formula  symmetry  case  method  remark  result
O-deficient site (V_O) with 2 H added, close to the a-HfO2/a-InGa3Zn2O8 interface  -  1.4 Å deep in a-InGa3Zn2O8, measured from interface 1  DFT-r2SCAN  one site in one model; includes a wider rearrangement of the stack; a lower structure may be missing; the passivant doesn't stay bonded at the defect; not checked against measurements  H binding energy, positive when bound, referenced to 2 separate H_i 4.9 Å into a-InGa3Zn2O8, EF at the VBM of a-InGa3Zn2O8 -0.49 eV; binding energy relative to 2 separated H interstitials 4.9 Å deep in amorphous InGa3Zn2O8 (positive for binding), with the Fermi level at the a-InGa3Zn2O8 midgap -0.49 eV; dissociation energy into 2 separate interstitial H atoms 4.9 Å into amorphous InGa3Zn2O8 (positive if bound), Fermi level at the conduction band minimum of amorphous InGa3Zn2O8 -0.49 eV
t-ZrO2 (P42/nmc)  -  +3% biaxial strain relative to the polar phase's (101) plane, lowest-energy orientation for this phase  DFT (LDA)  the same calculation in r2SCAN+rVV10 missed its lab check; the tetragonal cell is distorted, and is tetragonal only on average  film energy relative to the polar orthorhombic phase (Pca2_1) film -6.9 meV per formula unit
amorphous SiO2 surface carrying 4.1 × 10¹⁴ OH/cm²  -  band of the Mo-Cl stretch of Cl bonded to Mo (one mode per cell) at the reacting site after the step O-H* + O-MoCl4* → (O)2MoCl3* + HCl (earlier: MoCl5 binds at O-H and loses Cl as HCl), 1.5 nm² surface cell  r²SCAN+rVV10  not checked against measurements; one small patch, and a learned potential made the glass; the product may have lower forms; less sure, as it couples to atoms that were held  IIR per cell (E ⊥ surface) 46 km/mol
Rh  Fm-3m  randomly placed Ta atoms on Rh sites, 2.9 per 100 lattice sites, atoms at rest, averaged over directions  PBEsol + Kubo-Greenwood  -  ρ0 7.8 μΩ cm; residual resistivity per unit defect concentration 2.7 μΩ cm per % of sites